HSE run on alpha-quartz silicon dioxide, As(Si)-Hᵢ associate, charge -1, spin 1/2, about C1 symmetry, nucleus: O with 1 Si at 1.58 Å and 1 As at 1.92 Å, 1.92 Å from the atom with the most spin (remark: this charge is never the stable one; the sign means little, as η is near 1) finished: ¹⁷O CQ = -3.54 MHz, η_EFG = 0.92